Computed values

Q: What does LDA give for CaRuP (P4/nmm)?
A: The mean density of states in a window of roughly ±0.2 eV centred on EF is 0.676 states/eV per atom.

Q: What does r2SCAN give for the Sn2HgBi2(1 0 0) surface (P4/mbm) (12.9 Å film) (remark: doubtful)?
A: The workfunction is 4.08 eV.

Task: estimate the r2SCAN result for a Cu dopant on a Mn site (CuMn) in MnRh2Ga (Fm-3m) (1 in 8).
Answer: substitutional energy 1.00 eV

Q: What does r2SCAN give for fergusonite LuNbO4 (C2/c)?
A: The volume per atom is 11.9 A^3/atom.

Task: estimate the PBEsol result for the SrAu2AgGe(0 1 0) surface (Imm2) (9.0 Å film).
Answer: workfunction 3.68 eV

Task: estimate the r2SCAN result for the (11-20) surface of hexagonal Gd2O2S (P-3m1) (3.8 Å film).
Answer: electron affinity (EA) 2.14 eV

Q: What does SCAN+rVV10 give for V substituting for Te in Ba2MgTeO6 (Fm-3m) (1 in 4)?
A: The computed largest eigenvalue gap in the neighborhood of the Fermi level is 2.371 eV and the computed HOMO-LUMO energy gap ΔEHL is 0.000 eV.

Task: estimate the r²SCAN+D3(BJ) result for Al4SeS3Cl4 (P3m1) (remark: doubtful).
Answer: directional harmonic mean hole mass ⟨1/mh*⟩⁻¹ 1.358 m_0

Q: What does HSE03 give for HfZr4CN4 (Imm2)?
A: The mean density of states in a window of roughly ±0.2 eV centred on EF is 0.284 states/eV per atom.

Task: estimate the PBEsol result for the MgCo4Sn6(0 0 1) surface (I-42m) (9.3 Å film) (remark: doubtful: the k-mesh, or the interpolation on it, may be too coarse).
Answer: workfunction 4.65 eV

Task: estimate the r2SCAN result for Rb2TiF5 (P4/mmm).
Answer: mean density of states in a window of roughly ±0.4 eV centred on EF 0.266 states/eV per atom, spin polarisation near the Fermi level 100 % and maximum spin magnetic moment on a single atom 0.770 μ_B

Q: What does PBEsol give for the theta-Al2Cu(1 0 1) surface (I4/mcm) (3.8 Å film)?
A: The workfunction is 4.51 eV.